Simulation summary

monoclinic ZrO2(-111), hydroxylated (4.5 bridging OH per nm²), reaction C2H3O2* + H2 → AcOH + H* at a full inhibitor layer of acetic acid (bound by AcOH + OH* → C2H3O2* + H2O; 4.5 per nm²), 1.33 nm² supercell / optB88-vdW//r2SCAN+rVV10 (remark: r2SCAN+rVV10 missed its lab check on layers' densities and losses) / energy change of reaction from isolated reactants to adsorbed products: 0.96 eV / energy of the separated products relative to the separated reactants: 2.34 eV / desorption energy of the gaseous by-product: 1.37 eV
gaseous ZrCl(OH)3, name: chlorotrihydroxozirconium / binary-encounter-Bethe (BEB) theory on Hartree-Fock orbitals with an ωB97M-V threshold (remark: not checked against measurements; Hartree-Fock's electronic state may differ from DFT's) / maximum total EI cross section: 12.2 Å² / electron energy at the peak of the ionisation cross section: 84 eV
Cs (single atom) / free-standing pristine 1L 1H-WSe2, adatom at its binding site / r2SCAN+rVV10 (remark: the spin state depends on the k-mesh) / Hirshfeld magnetic moment of Cs: 0.00 μ_B / total spin magnetic moment: 1 μ_B
wurtzite AlN with Gd on 33.3% of the cation sites, (0001) film at +1% biaxial strain, one quasi-random Al32Gd16N48 cell, uniform polarization reversal through the layered hexagonal structure / DFT-PBEsol (remark: not checked against measurements) / ferroelectric switching barrier: 290.8 meV per formula unit / energy of the switched state relative to the initial state, with the dopant sites unchanged: 1.7 meV per formula unit
amorphous Si3N4 with 4.3 NH2 and 4.3 NH per nm², reaction N-H* + Ru(acac)3 → N-Ru(acac)2* + Hacac (Ru(acac)3 = tris(acetylacetonato)ruthenium) at a full inhibitor layer of acetic acid (bound by AcOH + NH2* → C2H3O2* + NH3; 4.3 per nm²), less one molecule per cell,, 1.16 nm² cell, gas at 10 Pa / transition-state theory on HSE06-D3(BJ)//r2SCAN+rVV10 (remark: not checked against measurements; from a constrained structure, not a true saddle; its edge-sharing tetrahedra may be unusually reactive; one patch of a glass that a learned potential made; the slab has a lower form; with estimated vibrations) / log10(r_net / s⁻¹) per site at 150 °C, competing reactions neglected: -24.1 / log10(r_net / s⁻¹) per site at 250 °C, competing reactions neglected: -20.2 / log10(r_net / s⁻¹) per site at 350 °C, competing reactions neglected: -17.6
F⁻ attack on a Ga(OH)2(H2O)-NHGa(OH)2(H2O) cluster representing GaN with Ga–N bond rupture in aqueous medium, 3 extra explicit H2O, [etchant] = 1 M, incoming ligand coordinates to the metal first / ωB97M-V/SMD//B3LYP-D4 (remark: this method missed its lab check; the metal has fewer neighbors than in many solids, so may react far more easily than its film; the metal may hold too few waters; ωB97M-V's barriers on metals are below measured ones; forms with a further bridge, which can be much lower, were left out) / Gibbs energy of activation at 25 °C taken as the largest increase from the reactants or any preceding minimum: 52.9 kJ/mol / log10 of the Eyring rate constant per bond (s⁻¹) at 25 °C and 1 M etchant: 3.5
Al2Ti (space group Cmmm), antisite aluminum on the titanium sublattice, axes labelled so that a is shorter than b / DFT (r2SCAN) / defect relaxation volume (216-site supercell): 0.8 Å^3 / separation between the defect atom and its nearest Al neighbour: 2.76 Å / Δr(Al), displacement of the defect atom from the site centre: 0.23 Å / Bader charge of the Al defect atom: 0.03 e
reaction Ni(iPr-dad)* → Ni* + iPr-dad* on Ni/Si-terminated NiSi(111), iPr-dad: 1,4-diisopropyl-1,4-diazabutadiene / harmonic transition-state theory on r2SCAN+rVV10//rev-vdW-DF2 (remark: the same calculation in rev-vdW-DF2 missed its lab check on barriers; the surface itself rearranges; the barrier may be too low, as DFT didn't follow the whole path; the barrier may be far too high, as the path may not begin at the reactant's lowest pose) / common logarithm of the rate constant of the back reaction in s⁻¹ per site, at 300 °C and unit coverages: -1.6
anatase TiO2 with 2 Ce for Ti in 8 formula units, one quasi-random cell, stress-free, space group P-1, the ideal anatase cell's axes a ≤ b / DFT (LDA) (remark: the same calculation in r2SCAN+rVV10 missed its lab check; the anatase cell is partly reconstructed) / soft-mode frequency along the a axis: 244 1/cm / frequency of the soft mode polarized along b: 120 1/cm / soft-mode frequency (E ∥ c): 148 1/cm / Δε_soft/ε_ion along a: 0.25 / fraction of the b-axis ionic permittivity due to the soft mode: 0.31 / proportion of the ionic dielectric response along c arising from the soft phonon: 0.34
H(ads) on RuAl(100) (Al termination, F precoverage 14.9 nm⁻²), surface cell area 1.07 nm² / r2SCAN+rVV10//rev-vdW-DF2 (remark: the same calculation in rev-vdW-DF2 missed its lab check on clean surfaces; the surface itself rearranges) / formation energy referenced to gas-phase H2: -0.50 eV / shift in adsorption energy vs. the clean surface (positive if weaker): -0.40 eV
Si(110) surface with all other sites capped by H, band of the Si-B stretch of BH2 bonded to Si (mixed with the motion of the slab's own bonds; one mode per cell) at the reacting site after the step BH3(g) → BH2* + H* (at two bonded surface atoms (bare Si and bare Si)), cell area 1.3 nm² / DFT-PBEsol (remark: the product may have lower forms) / bond length averaged over the stretching bonds: 1.923 Å
molybdenum pentachloride (space group P-1) / optB88-vdW//rev-vdW-DF2 (remark: has imaginary modes; open d shells are described poorly without a U; only collinear orders in a small cell were searched) / total magnetization per formula unit: 1 μ_B / highest magnetic moment on any atom: 0.82 μ_B
Au cluster with 3 atoms on Ag(111), adsorbed without reacting with the surface / DFT-PBEsol (remark: the same calculation in r2SCAN+rVV10 missed its lab check) / energy of the heaped or upright form less the flat-lying form: 0.76 eV
SiH overlayer on W(110), surface cell area 1.14 nm² / RPBE//rev-vdW-DF2 / E_f per adsorbate at 0.9 nm⁻² (average, referenced to SiH4(g) and H2(g)): -1.40 eV / E_f per adsorbate at 2.6 nm⁻² (average, referenced to SiH4(g) and H2(g)): -1.41 eV / E_f per adsorbate at 5.3 nm⁻² (average, referenced to SiH4(g) and H2(g)): -1.42 eV / E_f per adsorbate at 7.9 nm⁻² (average, referenced to SiH4(g) and H2(g)): -1.36 eV / E_f per adsorbate at 10.5 nm⁻² (average, referenced to SiH4(g) and H2(g)): -1.16 eV / E_f per adsorbate at 12.3 nm⁻² (average, referenced to SiH4(g) and H2(g)): -0.92 eV
CH2NC(ads) → CH2(ads) + CN(ads) on δ-Ni2Si(100) with Ni termination, axes b < a < c / r2SCAN+rVV10//rev-vdW-DF2 (remark: the same calculation in rev-vdW-DF2 missed its lab check) / forward barrier Ea,fwd, referenced to the adsorbed reactant: 0.68 eV
gaseous Fe(C4H6)(CO), name: (butadiene)(carbonyl)iron / ωB97X-D3(BJ) / Fe partial atomic charge (Hirshfeld): 0.18 e / Hirshfeld charge on the butadiene ligand: -0.12 e / Hirshfeld charge on the CO ligand: -0.05 e / Hirshfeld ρs(Fe): 2.27 / Hirshfeld spin population on the butadiene ligand: -0.22 / Hirshfeld spin population on the carbonyl ligand: -0.05
parallel bilayer of GaSe-type AlTe on InSe midway between AbbA BccB and AbbA CaaC stacking, stacking written from the bottom layer up, anion sites capitalized, lattice mismatch fully accommodated by strain / optB86b-vdW (remark: not checked against measurements) / electrostatic potential of the top vacuum region relative to the bottom one: 153.6 mV
gaseous CH3N(CH3)Si(N(CH3)2)(SiH3)N(CH3)CH3 / ωB97X-D3(BJ) / μ_tot: 1.64 D
clean (-111) face of HfO2 in the monoclinic phase, N atom (in C9H24HfN3; bonded to 2 C and Hf) of the adsorbed product of the step Hf(NEtMe)4 → Hf(NEtMe)3* + NEtMe*, adsorbate coverage of 0.76 per nm² / r2SCAN ΔSCF on r2SCAN+rVV10 geometries (remark: its lab check passed, but had no case like this; the product may have lower forms) / N 1s XPS peak position on a binding-energy scale zeroed at the adsorbate-free surface's vacuum level and calibrated with one measured line: 402.91 eV
P42/mnm SnO2 with [Cl_O] = 1.1×10²¹ cm⁻³ (2.08% of O sites), periodic neutral dopants on C2v sites, pristine r2SCAN cell, no SOC / LAK on r2SCAN geometries (remark: not checked against measurements; another form is close in energy, and other methods may prefer it) / carrier group velocity at the Fermi surface divided by that of the pristine host band, corrected for the array's zone folding: 1 / retained spectral weight (unfolded band, Fermi surface): 97 % / Cl-projected weight of the band at EF: 1.3 % / site-projected band weight at the Fermi surface (replaced atom, before doping): 0.9 %
initially clean, siloxane-capped alpha-quartz SiO2(0001) after adsorption of 2.8 × 10¹⁴ HCl molecules/cm², 1.44 nm² surface cell / rev-vdW-DF2//r2SCAN+rVV10 (remark: a rebuilt layer, which a real surface needn't reach) / vacuum-level shift ΔE_vac from the unmodified surface, with the slab-interior potential as reference: -0.14 eV
gas-phase dissociative electron attachment e⁻ + MoCl3(NCMe) → MoCl2(NCMe) + Cl⁻, NCMe: acetonitrile / PBE0-D3(BJ)//ωB97X-D3(BJ) (remark: not checked against measurements) / 0 K thermochemical threshold energy: -0.55 eV
oxygen diffusion from below toward the Rh(110) surface, oxygen at 1.6 atoms per nm², moving from its lowest energy minimum at depths of 2.15 to 4.3 Å to its lowest at depths up to 2.15 Å / rev-vdW-DF2 + harmonic transition-state theory / log₁₀(k/s⁻¹) at 200 °C: 2.6 / log₁₀(k/s⁻¹) at 300 °C: 4.5 / log₁₀(k/s⁻¹) at 400 °C: 5.8
HfO2:Mg (Pca2₁, 3.12% cation-site substitution, 1.56% of O sites vacant for charge balance), Hf31MgO63 SQS (one configuration), (001) film strained biaxially by -1%, collective polarization reversal, o-t-o path / DFT (r2SCAN) (remark: the same calculation in r2SCAN+rVV10 missed its lab check; real films switch at far lower fields) / intrinsic coercive field for forward switching, from the steepest slope of the energy path: 16.6 MV/cm / backward intrinsic coercive field (maximum-slope estimate from the switching path): 14.2 MV/cm
the aqueous cleavage of the Si-H bond of Si(OH)2F-H by HF, 3 further explicit waters, etchant at 1 mol/L, associative path / PBE0-D3(BJ)/SMD//B3LYP-D4 (remark: this method missed its lab check) / complexation free energy at 25 °C (reactant complex minus separated reactants): 13.1 kJ/mol / G(TS1) − ΣG(isolated reactants) at 25 °C (Si–F bond formation and 2 H transfers): 32.6 kJ/mol / ΔG of the adduct intermediate with respect to the separate reactants at 25 °C: 21.7 kJ/mol / free energy of the second transition state (Si–H bond breaking and hydrogen transfer) with respect to the isolated reactants at 25 °C: 65.3 kJ/mol / G(product complex) − G(separated reactants) at 25 °C: -75.2 kJ/mol
an antiparallel bilayer of SnSe2 in AbC AcB stacking, sites lettered from the bottom, anions in capitals, doped by two symmetric gates, carriers at 300 K, atoms held fixed, steps are vacuum above minus below, each extrapolated to the plane midway between the outermost atoms / r2SCAN+rVV10 (remark: this method missed its lab check) / ΔV at ne = 3×10¹³ cm⁻²: -19.6 mV
amorphous Al2O3 surface with an OH density of 7.2 nm⁻², reaction MoCl5 → MoCl4* + Cl* at a full inhibitor layer of methanesulfonic acid (bound by MeSO3H + OH* → CH3SO3* + H2O; 3.6 per nm²), less one molecule per cell,, 1.11 nm² slab cell, gas phase at 10 Pa / transition-state theory on optB88-vdW//r2SCAN+rVV10 (remark: not checked against measurements; an unconfirmed saddle; one patch of a glass that a learned potential made; the slab has a lower form; with estimated vibrations) / log10(k/s⁻¹) from the adsorbed state at 400 °C: 6.3
aqueous cleavage of the Si-O bond of Si(OH)-O at a corner of the cube Si8O12, whose other corners bear H (a cluster model of SiO2) by HF, associative pathway, 3 additional explicit waters, etchant concentration 1 mol/L / ωB97M-V/SMD//B3LYP-D4 (remark: this method missed its lab check) / in vacuo electronic energy contribution to the free energy of activation at 25 °C: 9.8 kJ/mol / implicit solvation contribution to the free energy barrier at 25 °C: -6.1 kJ/mol / ZPE contribution to ΔG‡ at 25 °C: 2.1 kJ/mol / finite-temperature enthalpy correction to the Gibbs free energy barrier (without ZPVE) at 25 °C: 0.2 kJ/mol / entropy term (-TΔS) of the free energy barrier at 25 °C: 53.9 kJ/mol
zinc-blende GaAs (space group F-43m), interstitial Ir, net spin 2 μB at charge +1 and 1 μB at charge 0, in a metastable form at charge +1 / DFT (r2SCAN) (remark: the spin is unsure; this method missed its lab check) / charge-state transition level (+/0) referenced to the VBM: 0.21 eV / charge-state transition level (+/0) under the CBM: 0.75 eV
zincblende AlN with 8.33% Y cation substitution, cell and ions relaxed to zero stress, single Al44Y4N48 SQS cell / DFT-PBEsol (remark: the same calculation in HSE06 missed its lab check) / calculated band-gap energy (counting any defect levels): 2.9 eV
amorphous Ga2O3, Ga atom (neighbours O at 1.83, 1.85, 1.86 and 1.87 Å; nearest metal Ga at 3.09 Å; 4.55 Å from the defect) at an O vacancy (charge +1; the missing O was bonded to 3 Ga; nearest metals Ga at 1.6 Å, Ga at 1.9 Å, Ga at 2.3 Å, Ga at 3.0 Å and Ga at 3.7 Å) / DFT (r2SCAN) (remark: not checked against measurements; a learned potential made the glass; this method's Ga and In couplings were 30 to 70% too small in two measured radicals; the isotropic part lacks core polarization; this form is never the stable one in HSE06) / Ga-69 isotropic HFCC: 49.1 MHz / smallest-magnitude ⁶⁹Ga A-tensor principal value: 46.4 MHz / ⁶⁹Ga hyperfine principal value (intermediate in magnitude): 46.7 MHz / principal ⁶⁹Ga hyperfine coupling constant of largest magnitude: 54.3 MHz
an isolated pair of neutral Ca and Hg atoms, lowest electronic state found, positive if the Hg end is positive / scalar-relativistic r2SCAN / μ(R = 2.2 Å): -1.78 D / μ(R = 2.4 Å): -2.07 D / μ(R = 2.6 Å): 1.35 D / μ(R = 2.8 Å): 1.00 D / μ(R = 3 Å): 0.69 D / μ(R = 3.25 Å): 0.37 D